DFT results

We ran DFT (PBEsol) on the band of the skeletal bend at Ti bonded to three Ir and three N (one mode per cell) at the reacting site after the step Ti(NMe2)4 → Ti(NMe2)3* + NMe2* on clean Ir(111) surface (cell covering 1.0 square nanometres) (remark: such values missed their lab check in r2SCAN+rVV10; the product may have lower forms) and found that its harmonic wavenumber is 318 cm-1.
When interstitial H in 3C-SiC (space group F-43m) (net spin 1 μB at charge 0 and 0 μB at charge -1, in a metastable form at charge 0) is calculated with HISS + one-dimensional multiphonon theory with HSE06 coupling (remark: one charge is never the lowest (negative U); such values missed their lab check badly, and real capture can be far faster), the direct multiphonon capture cross-section at 300 K (electron capture at charge 0) is 1.7e-16 cm².
We ran HSE06 hybrid DFT on Ba on Hf's site next to interstitial Cu in monoclinic HfO2 (space group P21/c) (charge +1, spin 1, about C1 symmetry, nucleus: Ba with 8 O at 2.38 to 3.25 Å, part of the defect, 3.16 Å from the atom with the most spin) (remark: the isotropic part lacks core polarization) and found that its principal ¹³⁷Ba hyperfine value (smallest in size) is 29.1 MHz, its principal ¹³⁷Ba hyperfine value (middle in size) is 29.8 MHz and its principal ¹³⁷Ba hyperfine value (largest in size) is 73.1 MHz.
We ran RPBE-D3(0) on r2SCAN+rVV10 geometries on one Ar atom on free-standing graphene with a divacancy (at the transition state for passing through) (remark: bonds of the sheet break open; the top is a crossing of two spin states, not a saddle; the spin crossing may be too high) and found that its net spin moment is 2 μB.
We ran r2SCAN meta-GGA on an O atom (bonded to 2 In and 1 Ga at 1.85 to 2.18 Å) in amorphous In-Ga-O with In:Ga = 2:1 (melt-quench model no. 5, without defects) (remark: such values missed their lab check; a learned potential made the glass) and found that its quadrupole coupling C_Q of ¹⁷O is 4.69 MHz and its field-gradient asymmetry η is 0.49.
When an isolated 0.64 nm thick (110) slab of AlNb3 (space group Pm-3n, cubic) (7 atomic planes, both surfaces ending in Nb 0.92 Å above the adjacent Al plane as cut) is calculated with RPBE on rescaled r2SCAN geometries, the density of states at the Fermi level is 0.913 states/(eV atom).
We ran ωB97M-V//ωB97X-D3(BJ) on gaseous Sb(NEtMe)2(OH) (name: bis(ethylmethylamido)(hydroxo)antimony) (remark: not checked against measurements; the ion is at best metastable) and found that its adiabatic electron affinity is -0.09 eV and its anion vertical detachment energy is 1.40 eV.
We ran r2SCAN meta-GGA on an interstitial W atom in zinc-blende GaAs (space group F-43m, cubic) (total spin moment of 3 μB in the +3 charge state and 2 μB in the +2 charge state) (remark: one charge would lose its carrier to a band) and found that its mass-weighted displacement ΔQ between the charge states (+3/+2) is 2.33 amu^½ Å and its largest displacement of an atom between the charge states (+3/+2) is 0.11 Å.
When a Zn atom (bonded to 4 O; to 3 O without the defect; 3.81 Å from the defect) at an O vacancy (charge 0; the missing O was bonded to 2 Ga and 1 Zn; nearest metals Ga at 1.5 Å, Ga at 1.6 Å, Zn at 3.3 Å, Ga at 3.3 Å and Ga at 3.5 Å) in amorphous Ga-Zn-O with Ga:Zn = 2:1 is calculated with HSE06 on r2SCAN geometries (remark: such values missed their lab check; a learned potential made the glass), the quadrupole coupling C_Q of ⁶⁷Zn is 17.6 MHz.
When a Ga atom (bonded to 5 O; to 4 O without the defect; 2.29 Å from the defect) (the higher in coupling of 2 such) at interstitial H (charge -1; as a hydroxyl; nearest metals Ga at 2.3 Å, Ga at 2.3 Å, Zn at 3.0 Å, Ga at 3.0 Å and Ga at 3.1 Å) in amorphous Ga-Zn oxide (Ga:Zn = 5:1) is calculated with LAK on r2SCAN geometries (remark: such values missed their lab check; a learned potential made the glass; the structure isn't a minimum in HSE06; metals trap two of the electrons), the quadrupole coupling C_Q of ⁷¹Ga is 19.1 MHz.
We ran r2SCAN ΔSCF on r2SCAN+rVV10 geometries on an O atom (in O2; bonded to O; accepting an H bond from N) of reacted O3 (split into H2NO (with NH2 from the slab, with no bond to the surface) and O2 (on Si)) on (101) surface of α-cristobalite SiO2 with NH2 at a coverage of 4.9 nm⁻² (adsorbed at a surface density of 0.61 × 10¹⁴ per cm²) (remark: not checked against measurements; one of several forms of this termination; the surface is metastable, as it has a lower form; other products may be lower; less sure, as electrons probably drifted into a level that the hole pulls down) and found that its core-level O 1s binding-energy shift (relative to O bonded to 2 O in gaseous O3) is -10.64 eV and its final-state (screening) part of the O 1s shift (relative to O bonded to 2 O in gaseous O3) is -3.19 eV.
When Sb_4 on ML 1T-PtSe2 (lowest-energy structure lying parallel to the surface) is calculated with r2SCAN+rVV10, the shortest Sb-Sb distance within the cluster is 2.76 Å, the shortest distance to a surface Se atom is 2.96 Å, the net Bader charge on the cluster is 0.32 e, the net Hirshfeld spin moment on the cluster is 0.0 μB and the adhesion energy against the free cluster frozen in this shape (positive if bound) is 0.96 eV.
When a gain peak (mostly the antisymmetric Si-N stretch of NH bonded to two Si) in the infrared difference spectrum (after less before, reacting groups only, field normal to the surface, 20 cm-1 line width) of the step N-H* + SiPh(OMe)3 → N-SiPh(OMe)2* + MeOH on β-Si3N4(0001) with surface densities of 6.0 nm⁻² for NH2 and 6.0 nm⁻² for NH (cell covering 1.5 square nanometres) is calculated with r2SCAN+rVV10 (remark: not checked against measurements; the product may have lower forms), the infrared intensity gained (per cell, as that of one line of the same height) is 110 km/mol.
When an O atom (bonded to 3 Ga and 1 Zn; to 3 Ga without the defect; 3.95 Å from the defect) at an O vacancy holding two H (charge +2; as one H on metal and a hydroxyl; the missing O was bonded to 1 In, 1 Ga and 1 Zn; nearest metals Ga at 2.0 Å, In at 2.2 Å, Zn at 2.2 Å, Ga at 3.2 Å and Ga at 3.8 Å) in amorphous In-Ga-Zn oxide (In:Ga:Zn = 1:4:1) is calculated with r2SCAN meta-GGA (remark: such values missed their lab check; a learned potential made the glass), the quadrupole coupling C_Q of ¹⁷O is 3.80 MHz and the field-gradient asymmetry η is 0.54.
We ran LAK with a full core hole on r2SCAN geometries on an O atom (neighbours Ga at 1.86 Å (which has 4 O), Ga at 1.87 Å (4 O), In at 2.17 Å (6 O)) in amorphous In-Ga-O with In:Ga = 1:5 (pristine structure from quench run 8, 1 eV line broadening, absolute energy scale set by the measured peak of ZnO) (remark: such values missed their lab check; a learned potential made the glass) and found that its onset of the O K-edge absorption (where the cross-section reaches 0.25 Mb) is 532.46 eV, its centroid of the O K-edge absorption (over 528 to 548 eV) is 538.64 eV, its peak energy of the O K-edge absorption (1st of 4 peaks) is 534.2 eV, its peak energy of the O K-edge absorption (2nd of 4 peaks) is 538.0 eV, its peak energy of the O K-edge absorption (3rd of 4 peaks) is 544.7 eV and its peak energy of the O K-edge absorption (4th of 4 peaks) is 546.7 eV.
When the gas-phase ligand exchange Ni(tmeda)Cl2 + AlI3 → Ni(tmeda)ClI + AlClI2 (tmeda: tetramethylethylenediamine) is calculated with ωB97M-V//ωB97X-D3(BJ) (remark: not checked against measurements), the reaction enthalpy at 298 K is -27.5 kJ/mol, the Gibbs energy of reaction at 100 °C and 1 bar is -31.9 kJ/mol, the Gibbs energy of reaction at 200 °C and 1 bar is -33.0 kJ/mol, the Gibbs energy of reaction at 300 °C and 1 bar is -34.2 kJ/mol and the Gibbs energy of reaction at 400 °C and 1 bar is -35.3 kJ/mol.
When zinc- and germanium-codoped wurtzite GaN, with 4.17% and 4.17% of cation sites occupied, respectively (zero pressure, single Ga44Zn2Ge2N48 SQS realization, lowest switching path found with all atoms free to move independently, 48 f.u.) is calculated with DFT-LDA (remark: not checked against measurements), the switching barrier is 120.8 meV per formula unit.
We ran r2SCAN molecular dynamics on one impact of a neutral 25 eV Ar atom on pristine (-111) facet of m-ZrO2 (normally incident, aimed 0.79 Å from O at depth 1.2 Å and 1.61 Å from Zr at depth 1.2 Å, substrate temperature 0 K, depths relative to the highest substrate atom, negative above it) (remark: one trajectory, not a mean) and found that its gain in potential energy (at 267.1 fs) is 8.28 eV.
When an In atom (bonded to 6 O; 3.49 Å from the defect) at an O vacancy holding two H (charge 0; as two H on metals; the missing O was bonded to 1 In, 2 Ga and 1 Zn; nearest metals Ga at 2.0 Å, Ga at 2.2 Å, In at 2.3 Å, Zn at 2.8 Å and Ga at 3.4 Å) in amorphous 2:3:1 indium-gallium-zinc oxide is calculated with r2SCAN meta-GGA (remark: such values missed their lab check, which had only other elements; a learned potential made the glass), the quadrupole coupling C_Q of ¹¹⁵In is -254 MHz and the field-gradient asymmetry η is 0.08.
We ran PBEsol on HSE06 geometries on a pair made of an O vacancy and La incorporated on the Hf sublattice in zircon-type HfSiO4 (charge +2, spin 1/2, about C1 symmetry, nucleus: Si with 4 O at 1.61 to 1.65 Å, 2.88 Å from the atom with the most spin) (remark: the defect's images may have set the spin's place; the isotropic part lacks core polarization) and found that its isotropic ²⁹Si hyperfine coupling a is 10.2 MHz and its axial ²⁹Si hyperfine coupling b (A∥ = a + 2b) is -0.45 MHz.
We ran LAK ΔSCF on r2SCAN geometries on the metal atom (of those within 4 Å) whose 1s level changes most at an O vacancy (charge +2) in InGaZnO4 in a low-density amorphous state at 5.24 g/cm³ (remark: not checked against measurements; a learned potential made the glass; some sites aren't minima in HSE06; some sites include a lasting rearrangement of the glass) and found that its scatter (1σ) of the core-level In 3d binding-energy shift (over 6 sites where that is In) is 0.34 eV.
When Ru incorporated on the C sublattice in HfC (space group Fm-3m, cubic) (element-rich limits at μ_i = μ_i(pure element) or where a vacancy formation energy reaches zero, other compounds neglected) is calculated with RPBE on r2SCAN geometries (remark: not checked against measurements), the solution energy (Hf-rich, Ru from bulk Ru) is 5.48 eV and the solution energy (C-rich, Ru from bulk Ru) is 6.60 eV.
When an O atom (bonded to 1 Al at 1.78 Å and 2 Ga at 1.85 to 2.26 Å; 2.3 Å from the defect's centre; 0.2 Å into the amorphous Al2O3 from the interface) at a Ga dangling bond (backed by two As and one O) (charge -1; 0.2 Å into the GaAs from the interface) in a stack of Al2O3 on Ga-terminated GaAs(001) is calculated with PBEsol ΔSCF on HSE06 geometries (remark: atoms' shifts narrowly missed their lab check; one small model of the interface; includes a wider rearrangement of the stack), the core-level O 1s binding-energy shift (relative to the same atom without the defect) is -0.83 eV, the initial-state part of the O 1s shift (relative to the same atom without the defect) is -0.71 eV and the final-state (screening) part of the O 1s shift (relative to the same atom without the defect) is -0.12 eV.
We ran HSE06 hybrid DFT on Ta on Bi's site in rhombohedral Bi2Te3 (space group R-3m) (with the pure elements as reservoirs) (remark: a hybrid suits this metal reservoir poorly; not checked against measurements) and found that its formation energy with Fermi level in mid gap is 0.29 eV, its most stable charge with Fermi level in mid gap is 2 e, its formation energy with Fermi level at valence band top (charge +2) is -0.58 eV, its formation energy with Fermi level at valence band top (charge +1) is -0.03 eV and its formation energy with Fermi level at valence band top (charge 0) is 0.71 eV.
We ran B3LYP-D4/C-PCM on the second transition state in the aqueous cleavage of the Si-O bond of Si(OH)3-OSi(CH3)3 (a cluster model of a silylated oxide or low-k film) by HF with H3O⁺ (3 further explicit waters, etchant at 1 mol/L, its parts already together, associative path; at this point: H transfer) and found that its Si-O distance (bond to the leaving group) is 1.774 Å and its magnitude of the imaginary frequency is 535 cm-1.
We ran RPBE//r2SCAN+rVV10 on the etch step (*Ge)GeF3 + F(g) → *Ge• + GeF4(g) (F• breaking the last Ge-Ge back bond) on Ge(111) with one H bonded to every outermost Ge atom (simulation cell with a 1.25 nm² cross-section parallel to the surface) (remark: r2SCAN+rVV10 missed its lab check on barriers; a barrierless path may exist; a lower path may exist; any barrier to the etchant's arrival is left out; its electronic state is in doubt; no saddle was found; semilocal DFT tends to lower or remove radicals' barriers) and found that its activation barrier (from the start of the path) is 0.05 eV.
We ran HSE06 hybrid DFT on Mo on Al's site in wurtzite AlN (space group P63mc) (net spin 3 μB at charge 0 and 4 μB at charge -1, in a metastable form at charge 0) (remark: such values missed their lab check) and found that its relaxation energy (charge 0, from the geometry of charge -1) is 0.72 eV, its Huang Rhys factor (charge 0, from the geometry of charge -1) is 13, its effective phonon energy (charge 0, along the 0/-1 configuration coordinate) is 45 meV, its relaxation energy (charge -1, from the geometry of charge 0) is 0.71 eV, its Huang Rhys factor (charge -1, from the geometry of charge 0) is 13 and its effective phonon energy (charge -1, along the 0/-1 configuration coordinate) is 44 meV.
When a neutral Be atom on Al's site in clean AlN(11-20) (1.07 nm² cell) is calculated with r2SCAN+rVV10 (remark: includes a rearrangement of the surface), the change in the cell's outward dipole (with Be in the top atomic layer, from the slab with Be in the fifth atomic layer) is 0.00 e Å, the change in the cell's outward dipole (with Be in the second atomic layer, from the slab with Be in the fifth atomic layer) is 0.14 e Å, the change in the cell's outward dipole (with Be in the third atomic layer, from the slab with Be in the fifth atomic layer) is 0.15 e Å and the change in the cell's outward dipole (with Be in the fourth atomic layer, from the slab with Be in the fifth atomic layer) is 0.14 e Å.
When an ordered monolayer of the carboxylic acid C12H25NO2 (R-COOH → RCOO* + H*, R = 11-aminoundecyl, H* on a surface anion) on bare (10-10) surface of GaN is calculated with BEEF-vdW on rev-vdW-DF2 geometries (remark: not checked against measurements; a small difference, which magnifies errors), the reaction energy per added molecule (on going from 2.43 to 3.04 per nm², negative if favourable) is -4.2 eV and the reaction energy per added molecule (on going from 3.04 to 4.06 per nm², negative if favourable) is -2.5 eV.
When aqueous-phase Ge–O bond scission by F⁻ in the Ge(OH)3-OSiH3 model cluster for the oxide of SiGe (no further explicit waters, etchant at 1 mol/L, associative path) is calculated with r2SCAN-D4/SMD//B3LYP-D4 (remark: this method missed its lab check; with so few waters the separated reactants lie too high, so the etchant seems too reactive), the Gibbs energy of the reactant complex relative to the separated reactants (25 °C) is -49.0 kJ/mol, the Gibbs energy of the first transition state relative to the separated reactants (Ge-F forms, 25 °C) is -39.3 kJ/mol, the Gibbs energy of the intermediate relative to the separated reactants (adduct, 25 °C) is -87.6 kJ/mol, the Gibbs energy of the second transition state relative to the separated reactants (Ge-O breaks, 25 °C) is -19.8 kJ/mol and the Gibbs energy of the product complex relative to the separated reactants (25 °C) is -36.0 kJ/mol.
When the reaction Y(HCOO)* + F* + HCOOH(g) → Y(HCOO)2* + HF(g) at a top Y atom (originally bonded to 8 F) on (010) surface of YF3 (simulation cell with a 1.66 nm² cross-section parallel to the surface) is calculated with r2SCAN+rVV10 (remark: not checked against measurements), the reaction energy of the ligand's uptake is -0.23 eV.
We ran HSE06 hybrid DFT on V_Si near the Al2O3/4H-SiC(0001) interface (Al2O3/4H-SiC(0001) (Si face) interface 1, site in the 4H-SiC 3.3 Å from the interface, 4 C neighbours) (remark: one site in one model; this method missed its lab check) and found that its transition level above valence band of amorphous Al2O3 (-2/-3) is 4.28 eV and its transition level below conduction band of amorphous Al2O3 (-2/-3) is 1.15 eV.